According to RPBE//rev-vdW-DF2, the elementary step CHCO* + * → CH* + CO* on Mo(111) (remark: not checked against measurements) has a ΔrE for separately adsorbed species of 0.20 eV. According to HSE06-D3(BJ)//r2SCAN+rVV10, the reaction Ru(PhEt)(Et-chd·H)* + H2 → RuH(PhEt)* + Et-chd·H2 on amorphous SiO2 with 4.1 OH per nm², carrying the product of O-H* + Ru(PhEt)(Et-chd) → O-Ru(PhEt)(Et-chd·H)* (1.45 nm² cell) (remark: not checked against measurements; one patch of a glass that a learned potential made; the precursor's own reaction is doubtful; the slab has a lower form) has a ΔE_rxn (separated reactants → adsorbed products) of -0.64 eV, an overall reaction energy, separated reactants to separated products of 0.12 eV and an energy required to desorb the gaseous product of 0.75 eV. According to rev-vdW-DF2, the surface reaction CHNH2_ads → CHNH_ads + H_ads on single-crystal Pt(111) (remark: not checked against measurements) has a ΔrE for separately adsorbed species of 0.17 eV. According to r2SCAN+rVV10//rev-vdW-DF2, the reaction Ru(Cp)* + H* → Ru* + CpH* on Ru(10-15) (remark: this method puts whole depositions too far uphill) has a ΔrE for separately adsorbed species of 0.90 eV. According to ωB97M-V//r2SCAN+rVV10, the reaction N-H* + SiMe2(NMe2)2 → N-SiMe2(NMe2)* + HNMe2 (SiMe2(NMe2)2 = bis(dimethylamino)dimethylsilane) on amorphous Si3N4 with 4.3 NH2 and 4.3 NH per nm² (1.16 nm² cell) (remark: not checked against measurements; its edge-sharing tetrahedra may be unusually reactive; one patch of a glass that a learned potential made; the slab has a lower form) has a ΔE_rxn (separated reactants → adsorbed products) of -0.99 eV, an overall reaction energy, separated reactants to separated products of -0.55 eV and an energy required to desorb the gaseous product of 0.45 eV. At the optB88-vdW//rev-vdW-DF2 level, the reaction CH3C* → CH2C* + H* on Rh(111) (remark: not checked against measurements) shows a ΔrE for separately adsorbed species of 0.30 eV. At the r2SCAN+rVV10 level, the reaction Cl* + H* → HCl(g) (recombinative desorption; both atoms leave one Si atom) with both atoms from the first of two neighbouring top atoms that aren't dimerised (SiH-Cl and SiH-H) on otherwise H-covered Si(001)-2×1 at ε∥ = −1.5% (2.29 nm² slab cell) (remark: not checked against measurements) shows an energy change of reaction, final state = separated products of 2.42 eV, a reaction energy ΔE before by-product desorption, products adsorbed of 2.13 eV and an energy of desorption of the gaseous product of 0.29 eV. At the optB88-vdW//rev-vdW-DF2 level, the dissociation of CH3Cl* into CH3* and Cl* on Si-terminated hexagonal MoSi2(10-11) (remark: not checked against measurements) shows a ΔrE for separately adsorbed species of -1.81 eV.